DFT results

With r2SCAN+rVV10, we obtain for the etch step (*N)SiF3 + HF(g) → *NH + SiF4(g) (HF breaking the last Si-N back bond, with a neighbouring group of the surface as the proton's relay; once the site has reacted with 2 HF; the site also has a dative bond to *NH2) on NH$_{2}$/NH-terminated a-Si$_{3}$N$_{4}$ (4.3 NH$_{2}$ nm⁻², 4.3 NH nm⁻²) (at the Si that starts bonded to F at 1.61, F at 1.61, F at 1.63, N at 1.73 and N at 2.15 Å, whose 1.73 Å bond breaks, 1.16 nm² cell) (remark: its edge-sharing tetrahedra may be unusually reactive; one patch of a glass that a learned potential made; one site of one small amorphous model; the surface is metastable, as it has a lower form) a length of the new N-H bond in the product (shorter of two) of 1.01 Å and a length of the new N-H bond in the product (longer of two) of 1.02 Å.